bare W(110), reaction NH2* → NH* + H* (ligand's decomposition on a metal; following NH3 → NH2* + H), 1.13 nm² cell by RPBE//r²SCAN+rVV10 (remark: not checked against measurements) => reaction energy (ΔE_rxn) -0.80 eV, reaction energy to the product at the most stable site found -0.85 eV
Rh(100) surface reaction Rh(cod)* → Rh(cyclo[CCH₂CH₂CHCHCH₂CH₂CH])* + H*, cod: 1,5-cyclooctadiene by rev-vdW-DF2 (remark: this method puts whole depositions too far uphill) => energy of reaction with all species adsorbed separately -0.18 eV
Hf(NH₃)I₄(ads) → Hf(NH₃)I₃(ads) + I(ads) on HfN(100) with mixed Hf/N termination by RPBE//rev-vdW-DF2 (remark: this method puts whole depositions too far uphill) => energy of reaction with all species adsorbed separately 0.09 eV
GaN(10-10) with coadsorbed NH₂ (one on each surface Ga) and H (one on each surface N), etch step *Ga + *NH + HCl(g) + H2O(g) → *Ga-Cl + *NH-H + H2O(g) (HCl splitting its H-Cl bond over Ga and NH, with H2O as the proton's relay), periodic slab with a lateral area of 0.99 nm² by RPBE//r²SCAN+rVV10 (remark: not checked against measurements) => reaction energy ΔEr (free reactants → free products) 1.58 eV
dissociation of adsorbed SiFCH₃ to adsorbed CH₃ and SiF on Si-terminated HfSi(210) (lattice constants b < c < a) by optB88-vdW//rev-vdW-DF2 (remark: not checked against measurements) => energy of reaction with all species adsorbed separately 0.93 eV
decomposition of Al(Me-amd)(CH₃)₂* to Al(CH₃)₂* + Me-amd* on the Al-terminated (100) face of NiAl, Me-amd: N,N'-dimethylacetamidinate by rev-vdW-DF2 (remark: this method puts whole depositions too far uphill) => energy of reaction with all species adsorbed separately 0.09 eV
NiCl₂(ads) → NiCl(ads) + Cl(ads) on Si-terminated NiSi₂(111) at an Cl precoverage of 8.7 nm⁻², simulation cell of 1.15 nm² in the surface plane by optB88-vdW//rev-vdW-DF2 (remark: this method puts whole depositions too far uphill; the surface itself rearranges; the layer rearranges into a higher form than its reference, and a lower one may exist) => energy of reaction with all species adsorbed separately -0.48 eV
reaction Cu(CH3N(CH3)CH2C(CH3)O)(dmap)* → Cu(dmap)* + CH3N(CH3)CH2C(CH3)O* on Al/Cu-terminated θ-CuAl2(101), dmap: 1-dimethylamino-2-propoxide by rev-vdW-DF2 (remark: this method puts whole depositions too far uphill; a bond is so stretched that an adsorbate may be little more than its pieces) => energy of reaction with all species adsorbed separately -1.43 eV
dissociation of adsorbed CH₃OH into adsorbed CH₂OH and H on CO-precovered Mo(321) (9.0 CO per nm²), simulation cell of 1.11 nm² in the surface plane by optB88-vdW//rev-vdW-DF2 (remark: not checked against measurements; the layer rearranges into a higher form than its reference, and a lower one may exist; the layer has a lower arrangement that the search missed; the search may have missed a lower arrangement of the layer) => energy of reaction with all species adsorbed separately 0.39 eV
reaction Zr(C2H5)CpCl2* → ZrCpCl2* + C2H5* on Al-terminated D023-ZrAl3(110) by optB88-vdW//rev-vdW-DF2 (remark: this method puts whole depositions too far uphill; a bond is so stretched that an adsorbate may be little more than its pieces) => energy of reaction with all species adsorbed separately -0.52 eV
SiO₂ (amorphous, low density), reaction Si-O + H2 → Si-H + H-O of one molecule with one Si-O bond, for one representative 1.62 Å Si–O bond, attacked Si coordinated by 4 O, leaving O by 2 Si, Si–O–Si angle 129° by PBE0-D3(BJ) on r²SCAN+rVV10 geometries (remark: the same calculation in r2SCAN+rVV10 missed its lab check on reaction energies; the glass is a bond-switching model) => reaction energy ΔE referenced to the isolated molecule and the bare glass, negative if favorable 1.53 eV
P-doped amorphous SiO2 (PSG) with eight Si atoms for every P atom (simulation cell Si₃₂P₄O₇₄), reaction P-O + CH3OH → P-OCH3 + H-O of one molecule with one P-O bond, single representative site, bond length 1.56 Å, bond angle 124° at the leaving O, nearest neighbors 4 O for the attacked P and 1 P and 1 Si for the leaving O by r²SCAN+rVV10 (remark: this method missed its lab check on reaction energies; the glass is a bond-switching model; the search may have missed a lower form) => reaction energy ΔE referenced to the isolated molecule and the bare glass, negative if favorable 1.23 eV
reaction Co(CH3C(O)CHC(CH2)O)(acac)2* → Co(acac)2* + CH3C(O)CHC(CH2)O* on Al/Co-terminated CoAl(110), acac: acetylacetonate by rev-vdW-DF2 (remark: this method puts whole depositions too far uphill; close to its periodic image, so may depend on the cell's size; the program warned about an electronic state) => energy of reaction with all species adsorbed separately -1.16 eV
the reaction PFO* → PO* + F* on Pt(111) by optB88-vdW//rev-vdW-DF2 (remark: not checked against measurements) => energy of reaction with all species adsorbed separately 0.82 eV
amorphous Si2N2O, reaction Si-N + CH3OH → Si-OCH3 + H-N of one molecule with one Si-N bond, at one 1.72 Å bond picked as typical, with the attacked Si bonded to 4 N, and the leaving N to 3 Si at angles of 118° and 128° to the bond by r²SCAN+rVV10 (remark: this method missed its lab check on reaction energies; a learned potential made the glass; other bonds change too; the attacked bond doesn't fully break) => reaction energy ΔE referenced to the isolated molecule and the bare glass, negative if favorable 1.94 eV
the reaction Zr(cyclo[CCHCHCHCH])(CH3)2(Cp)* → Zr(CH3)2(Cp)* + cyclo[CCHCHCHCH]* on Si-terminated ZrSi2(021) (axes c < a < b) by rev-vdW-DF2 (remark: this method puts whole depositions too far uphill) => energy of reaction with all species adsorbed separately -0.13 eV
cyclo[C(CH₂O)CHCHCHCH]* + O* → cyclo[C(CHO)CHCHCHCH]* + OH* on Ir(100) by optB88-vdW//rev-vdW-DF2 (remark: not checked against measurements) => energy of reaction with all species adsorbed separately -0.03 eV
silicon (amorphous, hydrogenated, 10 at.% H, cell formula H₁₂Si₁₀₈), reaction Si-Si + HBr → Si-Br + H-Si of one molecule with one Si-Si bond, one Si–Si bond (2.43 Å) chosen for a low-lying TS, with 4 Si around the attacked atom and 4 Si around the leaving atom, whose other bonds lie at 94°, 104° and 126° to it by r²SCAN+rVV10 (remark: this method missed its lab check on reaction energies; a learned potential made the glass; other bonds change too; some cells of the glass have a lower form) => reaction energy ΔE referenced to the isolated molecule and the bare glass, negative if favorable -0.54 eV
Ta(CH₃O)₃(NH₂)* dissociation into Ta(CH₃O)₂(NH₂)* + CH₃O* on the nitrogen-terminated (10-11) surface of ε-TaN by r²SCAN+rVV10//rev-vdW-DF2 (remark: this method puts whole depositions too far uphill) => energy of reaction with all species adsorbed separately -0.25 eV
reaction CoCp2* + H* → Co(Cp)* + CpH* on Co(0001) by RPBE//rev-vdW-DF2 (remark: this method puts whole depositions too far uphill) => energy of reaction with all species adsorbed separately -0.23 eV
CH₃* → CH₂* + H* on the Al-terminated Ni₂Al₃(10-11) surface by r²SCAN+rVV10//rev-vdW-DF2 (remark: not checked against measurements) => energy of reaction with all species adsorbed separately 0.00 eV
reaction HI* → H* + I* on Ru(0001) precovered with 1.9 (EtCp) per nm², simulation cell of 1.59 nm² in the surface plane by r²SCAN+rVV10//rev-vdW-DF2 (remark: not checked against measurements) => energy of reaction with all species adsorbed separately -2.61 eV
reaction H2* + Cl* → HCl* + H* on Si-terminated tetragonal MoSi2(112) precovered with 8.1 Cl per nm², simulation cell of 1.24 nm² in the surface plane by rev-vdW-DF2 (remark: not checked against measurements; the surface itself rearranges; the layer rearranges into a lower form than its reference; the layer has a lower arrangement that the search missed; may include a further rebuilding of the surface) => energy of reaction with all species adsorbed separately -0.05 eV
amorphous ZnSnO3, reaction Zn-O + HF → Zn-F + H-O of one molecule with one Zn-O bond, lowest found in a search over such bonds by rev-vdW-DF2 on r²SCAN+rVV10 geometries (remark: the same calculation in r2SCAN+rVV10 missed its lab check on reaction energies; a learned potential made the glass; the search is unsure in glasses with a metal; the attacked bond doesn't fully break; includes a lasting rearrangement of the glass) => reaction energy ΔE referenced to the isolated molecule and the bare glass, negative if favorable -1.21 eV
the reaction Ru(acac)2(CO)2* → Ru(acac)2(CO)* + CO* on Al/Ru-terminated RuAl(110), acac: acetylacetonate by r²SCAN+rVV10//rev-vdW-DF2 (remark: this method puts whole depositions too far uphill; the slab's lower magnetic state isn't used) => energy of reaction with all species adsorbed separately -1.41 eV
Ni(TMEDA)Cl₂* + B* → Ni(TMEDA)Cl* + BCl* on Ni(111), tmeda: tetramethylethylenediamine by optB88-vdW//rev-vdW-DF2 (remark: this method puts whole depositions too far uphill) => energy of reaction with all species adsorbed separately -1.58 eV
SiHI₂* → SiHI* + I* on the Si/Ti-terminated C54-TiSi₂(131) surface (lattice parameters a < b < c) by r²SCAN+rVV10//rev-vdW-DF2 (remark: not checked against measurements) => energy of reaction with all species adsorbed separately -0.98 eV
the reaction cyclo[CH2CH2CHCHCH2CHCHCH]* → cyclo[CH2CH2CHCHCHCHCHCH]* + H* on Al/Cu-terminated η2-CuAl(001) (axes b < c < a) by optB88-vdW//rev-vdW-DF2 (remark: not checked against measurements) => energy of reaction with all species adsorbed separately -0.12 eV
F-terminated Ge(100)-(2×1) (one F per dimer atom), etch step (*Ge)GeF3 + HF(g) → *GeH + GeF4(g) (HF breaking the last Ge-Ge back bond; once the site has reacted with 2 F2), periodic slab with a lateral area of 1.28 nm² by HSE06-D3(BJ)//r²SCAN+rVV10 (remark: not checked against measurements; may include the relief of strain in an etched pit; other bonds change too) => reaction energy ΔEr (free reactants to adsorbed products, desorption excluded) -0.10 eV, desorption energy of the gas-phase product 0.41 eV
SiOCN (amorphous, 11 at% H, model formula Si₄₀O₄₀N₁₈C₁₀H₁₄), reaction Si-C + HCl → Si-Cl + H-C of one molecule with one Si-C bond, avg. over 3 typical bond sites by rev-vdW-DF2 on r²SCAN+rVV10 geometries (remark: the same calculation in r2SCAN+rVV10 missed its lab check on reaction energies; the glass is a bond-switching model; many such bonds gave no path) => reaction energy ΔE referenced to the isolated molecule and the bare glass, negative if favorable 0.01 eV
low-k organosilicate glass (SiCOH) with a 1:3 CH3:Si ratio (Si₃₀C₁₀O₅₅H₃₀ supercell), reaction Si-CH3 + CH3OH → Si-OCH3 + CH4 of one molecule with one Si-CH3 bond, avg. over 3 typical bond sites by r²SCAN+rVV10 (remark: this method missed its lab check on reaction energies; the glass is a bond-switching model) => reaction energy E_rxn (w.r.t. the isolated molecule and bare glass, by-product outgassed, negative if downhill) -1.27 eV
Si(111) covered by 1 ML F (one per top Si atom), etch step (*Si)3SiF + Br(g) → (*Si)2SiBrF + *Si• (Br• breaking the Si-Si back bond), lateral cell area of 1.15 nm² by RPBE//r²SCAN+rVV10 (remark: not checked against measurements; its electronic state is in doubt; without the halogen atom's spin-orbit coupling) => ΔE_rxn (separated reactants → product) -0.49 eV